Computed values

r2SCAN gives TiSn₃S₆Se₂ (R3̄m, no. 166) a CBM effective mass of 0.54 m_0.

r2SCAN gives Ag3LaGa2O6 (C2/m) (-2% uniaxial strain along [100]) a CBM effective mass of 0.40 m_0.

HSE06 predicts that LuSF (R3̄m, no. 166) (+1.12% shear, axes [0001] and [112̄0]) (remark: doubtful) has a CBM effective mass of 0.53 m_0.

r2SCAN gives Y₂SnTe₄ (P1, no. 1) (P1 ordering) a CBM effective mass of 0.65 m_0.

PBEsol predicts that Sr6AsP2At3 (C2/c) (remark: doubtful) has a CBM effective mass of 0.42 m_0.

r2SCAN gives Rb₂HfCl₄Br₂ (C2/m, no. 12) (remark: doubtful) a CBM effective mass of 1.56 m_0.

HSE06 gives Rb₃RhClF₅ (Cm, no. 8) (remark: doubtful) a CBM effective mass of 4.28 m_0.

HISS gives PbGe₃Se₂Te₂ (Fmm2, no. 42) (constrained to the Sn₃PbSe₂Te₂ lattice) (remark: doubtful) a CBM effective mass of 0.44 m_0.

PBEsol gives Pb2KCuS2F2 (P-4m2) (remark: doubtful) a CBM effective mass of 0.54 m_0.

HSE06 gives YZrNO₂ (I2₁2₁2₁, no. 24) a CBM effective mass of 0.55 m_0.

GLLB-SC gives MgAsP (Pna2₁, no. 33) a CBM effective mass of 0.51 m_0.

mBJ gives CaB₄O₇ (calcium tetraborate) (Cmcm, no. 63) (+3.6% isotropic strain within the (001) plane) (remark: doubtful) a CBM effective mass of 3.70 m_0.